Calculated properties

substitutional N on an O site near the amorphous HfO2/amorphous InGa3Zn2O8 interface, 0.1 Å into the amorphous InGa3Zn2O8 from interface 1, at a site bonded to 2 Hf + 1 In by r2SCAN meta-GGA (remark: one site in one model; includes a wider rearrangement of the stack; not converged with the cell's size; its depth differs with its charge; the same calculation in HSE06 missed its lab check) => effective correlation energy U (charge +2) 0.42 eV, effective correlation energy U (charge +1) -0.06 eV, effective correlation energy U (charge 0) -1.09 eV
silicon (100) surface (2×1) whose dimers each carry one hydrogen atom and one OH group, with all the groups on the same side of the row, O atom (in C4H12O4Ti; bonded to C and Ti; one of 2 alike) of reacted Ti(OMe)4 (turned into C4H13O5Ti (with OH from the slab, on Si)), coverage 0.85 per nm² by HSE06 ΔSCF on r2SCAN+rVV10 geometries (remark: not checked against measurements; the surface is metastable, as it has a lower form; other products may be lower) => core-level O 1s binding-energy shift (relative to O bonded to C and Ti in gaseous Ti(OMe)4) -0.68 eV
uncovered TiN(100) surface, reaction AlMe2(OiPr) → AlMe(OiPr)* + Me* (dissociative adsorption), 1.16 nm² cell by rev-vdW-DF2//r2SCAN+rVV10 (remark: not checked against measurements) => adsorption energy before reaction (negative if bound) -2.44 eV
an extra V atom in amorphous Si3N4, charge +4, Fermi level at mid-gap, mean over cells' lowest sites by HSE06 on r2SCAN geometries (remark: not checked against measurements; a learned potential made the glass; charge or spin leaves the guest in some cells; the guest binds to a flaw of the glass in some cells) => solution energy (against a free V atom) 0.01 eV